DFT results

ordered W0.5Mo0.5S0.5Te1.5 (space group Pmc2_1, no. 26), +3% (001) biaxial strain; rev-vdW-DF2; mean in-plane stress σ_∥ (positive = tensile): 4.608 GPa
Fe4MnV (space group P-6m2, no. 187); DFT-PBEsol (remark: doubtful); maximum local spin moment: 2.742 μ_B
Sc2SeTe2, ultrathin sheet; DFT-PBEsol (remark: doubtful); electron affinity χ: 4.8 eV
RhIrO4 (space group Cmmm), +1% biaxial strain in the (100) plane; PET-MAD-S 1.6 (machine-learned potential); strain energy: 3.853 meV atom⁻¹; mean in-plane stress σ_∥ (positive = tensile): 5.686 GPa
S6SeSn2TaTeV (space group P3m1, no. 156), +0.8% (0001) biaxial strain; vdW-DF-cx (remark: doubtful: it includes the strain energy of another functional's geometry); strain energy: 5.692 meV atom⁻¹
ordered Zr0.5Ti0.5PCl, ultrathin sheet; DFT-r2SCAN; lattice parameter a: 3.602 Å; cell parameter along the b axis: 6.237 Å; mean nearest-neighbour distance: 2.489 Å; geometric thickness (center to center of the outermost atoms): 3.015 Å
GeMgO3 (space group Cm, no. 8); MACE-MPA-0 (machine-learned potential); Voigt–Reuss–Hill shear modulus: 51.45 GPa; Young's modulus (Voigt–Reuss–Hill average): 133.2 GPa; Poisson's ratio from the Hill-averaged bulk and shear moduli: 0.294; longitudinal wave speed c_L in a polycrystal: 6.426 km/s; isotropic aggregate V_S: 3.469 km/s; elastic Debye temperature θ_D: 514.4 K [experimental value: GeMgO3 (ilmenite structure, R-3): longitudinal speed of sound 7.97 km/s (polycrystal), transverse speed of sound 4.21 km/s (polycrystal)]
AlGa5N6 (space group Cm, no. 8), +1.5% (100) biaxial strain; HSE06@PBE; calculated band-gap energy: 3.0 eV
O4TaY (space group Imm2, no. 44); DFT-PBE (remark: doubtful: it includes the strain energy of another functional's geometry); ΔE relative to the Pmn21 configuration: -0.003 meV atom⁻¹
CuF2 (space group P42/mnm); LDA (VWN); calculated band-gap energy: 0.0 eV
HfPbSe8Ta2 (space group Cm, no. 8), at the lattice parameters of PbTiTa2Se8; DFT-HSE06 (remark: doubtful: the step to a band edge, which was taken from another method's bands, may not hold here); calculated band-gap energy: 0.3 eV
AlMn (space group Pm-3m, no. 221); DFT-r2SCAN (remark: doubtful; without LO-TO splitting); highest-frequency Γ mode without LO–TO splitting: 308 cm⁻¹
B1 PbSe, ε_biax = +2% in the (001) plane, all other strains zero; PET-MAD-S 1.6 (machine-learned potential) (remark: without LO-TO splitting); highest-frequency Γ mode without LO–TO splitting: 40 cm⁻¹ [experimental value: unstrained PbSe (Fm-3m): zone-centre TO phonon 44 cm⁻¹ (300 K)]
AlGa2N4Y (space group Pm, no. 6); TPSS; calculated band-gap energy: 1.7 eV
Br2Ca4NSb (space group I-4m2, no. 119); PET-OMAD-S (machine-learned potential) (remark: without LO-TO splitting); highest-frequency Γ mode without LO–TO splitting: 508 cm⁻¹
CrN2Ta (space group P-6, no. 174); PBE+rVV10L; total magnetic moment per atom: 0.3 Bohr magnetons per atom
ε-Ag3Sn, ε_biax = +2.4% in the (001) plane, all other strains zero; DFT-PBEsol (remark: doubtful: the k-mesh, or the interpolation on it, may be too coarse); mean density of states in a window of roughly ±0.2 eV centred on E_F: 0.255 states/eV per atom
NbSi4V2Zr (space group Pmm2, no. 25), P = 8 GPa; DFT-PBEsol; mean density of states in a window of roughly ±0.2 eV centred on E_F: 0.681 states/eV per atom
ordered Ge0.75Si0.25O2 (space group Cmmm, no. 65), +2% (001) biaxial strain; rigid-ion Morse (force field); strain energy: 10.18 meV atom⁻¹; mean in-plane stress σ_∥ (positive = tensile): 8.439 GPa
ordered Mo0.5W0.5SeTe (space group P-6m2, no. 187); DFT-PBE; m_h* (harmonic average over directions): 0.616 m0
ordered Zr0.5Ti0.5Se2, ultrathin sheet, strained +1% along both in-plane axes; DFT-PBEsol; work function Φ: 5.4 eV
ordered Cd0.5Zn0.5Se (space group Cm, no. 8), ε_biax = -2.4% in the (001) plane, all other strains zero; DFT-PBEsol; m_h* (harmonic average over directions): 0.219 m0; mean in-plane stress σ_∥ (positive = tensile): -3.344 GPa
L10 IrMn, +1.2% (110) biaxial strain; SevenNet-l3i5 (machine-learned potential); strain energy: 3.220 meV atom⁻¹; mean in-plane stress σ_∥ (positive = tensile): 3.151 GPa
Pb7S6Se (space group C2/m, no. 12), +2% [001] uniaxial strain; HSE06@PBE; calculated smallest valence-to-conduction band gap at the same k-point: 0.795 eV